DFT results

| Compound | Space group | Case | Theory | Result |
|---|---|---|---|---|
| ordered In0.5Ga0.25Al0.25Sb | P-4m2 | - | r²SCAN | electron effective mass 0.03 m_e |
| WPdPt | Cmcm | +3.6% biaxial strain in the (100) plane, other dimensions held | EAM (force field) | lowest q = 0 optical phonon frequency ν_opt (minus sign if imaginary) 31.74 cm⁻¹ |
| TiNH | F-43m | - | DFT-LDA | atomic volume 8 Å^3/atom |
| TiLiB | Cmcm | - | PET-OMAD-S (machine-learned potential) | formation energy -0.4 eV per atom |
| Mg2Cu3As | R-3m | - | DFT-LDA | density of states within about 0.2 eV of the Fermi energy 0.268 states/eV per atom |
| CeHI2 | P6_3/mmc | - | DFT-LDA | net magnetization 0.2 μB/atom |
| ordered Mg0.5Zn0.5S0.25Se0.75 | P3m1 | - | HSE | formation energy -1.1 eV per atom |
| PbSi6C2Ge5 | R3m | - | MACE-MPA-0 (machine-learned potential) | elastic stiffness coefficient c44 23.95 GPa; VRH Poisson's ratio 0.323; polycrystalline longitudinal sound velocity 5.085 km/s; speed of sound (shear waves, polycrystal) 2.598 km/s; Debye temperature ΘD from the average sound velocity 320.8 K |